Calculated properties

- homoepitaxial Pt adatom on Pt(100): r2SCAN+rVV10 nearest-neighbour distance to Pt at the preferred adsorption site 2.59 Å, height above the topmost atom of the clean surface at the most stable adsorption site 1.61 Å, Bader partial charge at the energetically preferred site -0.06 e, abs(m_s) of the adatom from Hirshfeld partitioning, lowest-energy adsorption site 0.00 Bohr magnetons